1. tetragonal Ta3Nb4Mn intermetallic in P4/mmm, (1 1 0) facet, 4.5 Å thin film: PBEsol magnetic moment 0.13 Bohr magnetons per atom